{"formula": "trigonal InGaTe", "sg": "P3m1", "xc": "DFT (PBEsol)", "volume [Å³/atom]": 26.2}